Simulation summary

compound & case & theory & result \\
\hline
single gas-phase pair of neutral Se and Pb atoms & lowest state found, a positive value means Pb is the positive end of the dipole & scalar-relativistic r²SCAN & dipole moment with the atoms 0.35 Å apart -3.89 D; dipole moment with the atoms 0.4 Å apart -3.03 D; dipole moment with the atoms 0.45 Å apart 1.03 D; dipole moment with the atoms 0.5 Å apart 4.15 D; dipole moment with the atoms 0.6 Å apart 1.84 D; dipole moment with the atoms 0.7 Å apart -3.17 D \\
gaseous Rh(CH2CHCH2)2(SiHCl2) & - & ωB97X-D3(BJ) & dipole moment 4.41 D \\
single gas-phase pair of neutral H and Ru atoms & lowest state found, a positive value means Ru is the positive end of the dipole & scalar-relativistic r²SCAN & dipole moment with the atoms 1.2 Å apart 1.39 D; dipole moment with the atoms 1.3 Å apart 1.57 D \\
gaseous WO3 & name: tungsten trioxide & ωB97M-V without VV10//ωB97X-D3(BJ) & dipole moment 5.59 D \\
gaseous Ti(C18H24N2)(NMe2)2 (C18H24N2 has SMILES CC1(C)CC(C)(C)CC(c2ccc[n-]2)(c2ccc[n-]2)C1) & from the crystal with space group P21/c, 4 formula units per primitive cell & rev-vdW-DF2 & dipole moment 4.28 D; average Ti–N bond length 2.022 Å; average Ti–C bond length 2.391 Å \\
gaseous Ta(NtBu)(NH2) & name: amido(tert-butylimido)tantalum & ωB97M-V without VV10//ωB97X-D3(BJ) & dipole moment 1.69 D \\
single gas-phase pair of neutral S and Nb atoms & lowest state found, a positive value means Nb is the positive end of the dipole & scalar-relativistic r²SCAN & dipole moment with the atoms 0.2 Å apart 0.65 D; dipole moment with the atoms 0.25 Å apart 1.24 D; dipole moment with the atoms 0.3 Å apart 0.31 D; dipole moment with the atoms 0.35 Å apart -0.37 D; dipole moment with the atoms 0.4 Å apart -0.65 D; dipole moment with the atoms 0.45 Å apart -1.02 D \\
gaseous AsH2I & - & PBE0-D3(BJ) & dipole moment 1.62 D; HOMO level -7.25 eV; computed HOMO-LUMO separation 5.21 eV; ZPVE 41.7 kJ/mol; S⦵(298 K) 289 J/(mol K); calculated harmonic wavenumber of the strongest IR absorption band 2185 1/cm \\
gaseous Si3NH9 (SMILES [SiH3]N([SiH3])[SiH3]) & from the crystal with space group P-1, 2 formula units per primitive cell & rev-vdW-DF2 & dipole moment 0.00 D; minimum harmonic wave number 79 1/cm; average Si–N bond length 1.745 Å \\
single gas-phase pair of neutral Br and Pd atoms & lowest state found, a positive value means Pd is the positive end of the dipole & scalar-relativistic r²SCAN & dipole moment with the atoms 0.3 Å apart -2.27 D; dipole moment with the atoms 0.35 Å apart 4.33 D; dipole moment with the atoms 0.4 Å apart -1.22 D; dipole moment with the atoms 0.45 Å apart 2.67 D; dipole moment with the atoms 0.5 Å apart -2.14 D; dipole moment with the atoms 0.6 Å apart -0.77 D \\
gaseous Mo(NtBu)2H & name: bis(tert-butylimido)hydridomolybdenum & ωB97M-V without VV10//ωB97X-D3(BJ) & dipole moment 1.40 D \\
single gas-phase pair of neutral N and K atoms & lowest state found, a positive value means K is the positive end of the dipole & scalar-relativistic r²SCAN & dipole moment with the atoms 0.8 Å apart -0.11 D; dipole moment with the atoms 0.9 Å apart 1.22 D; dipole moment with the atoms 1 Å apart 2.44 D; dipole moment with the atoms 1.1 Å apart 3.41 D; dipole moment with the atoms 1.2 Å apart 4.12 D; dipole moment with the atoms 1.3 Å apart 4.64 D \\
gaseous Y(NH2)3 & - & PBE0-D3(BJ) & dipole moment 0.00 D; HOMO level -6.39 eV; computed HOMO-LUMO separation 5.21 eV; ZPVE 188.9 kJ/mol; S⦵(298 K) 353 J/(mol K); calculated harmonic wavenumber of the strongest IR absorption band 563 1/cm \\
an isolated pair of neutral F and Cr atoms & lowest electronic state found, positive if the Cr end is positive & scalar-relativistic r²SCAN & dipole moment with the atoms 0.125 Å apart -0.45 D; dipole moment with the atoms 0.15 Å apart -0.01 D; dipole moment with the atoms 0.2 Å apart 1.37 D; dipole moment with the atoms 0.25 Å apart 2.29 D; dipole moment with the atoms 0.3 Å apart 2.33 D; dipole moment with the atoms 0.35 Å apart 1.95 D \\
an isolated pair of neutral Kr and Ba atoms & lowest electronic state found, positive if the Ba end is positive & scalar-relativistic r²SCAN & dipole moment with the atoms 0.8 Å apart 0.48 D; dipole moment with the atoms 0.9 Å apart 1.01 D; dipole moment with the atoms 1 Å apart 1.09 D; dipole moment with the atoms 1.1 Å apart 0.99 D; dipole moment with the atoms 1.2 Å apart 1.15 D; dipole moment with the atoms 1.3 Å apart 1.28 D \\
gaseous Ir(SiH2Cl)(CO)3 & - & ωB97X-D3(BJ) & dipole moment 2.73 D \\